{"formula": "Fe₁₂V₅O₂₆(PO₄)", "sg": "C2, No. 5", "xc": "r²SCAN+U", "mean altermagnetic spin-splitting energy ⟨ΔE⟩ [eV]": 0.031, "energy of the lowest non-altermagnetic order relative to the lowest altermagnetic order [meV per magnetic atom]": 12.2}
{"formula": "Cu2BeO3", "sg": "I-4m2", "xc": "r²SCAN+U", "mean altermagnetic spin-splitting energy ⟨ΔE⟩ [eV]": 0.367}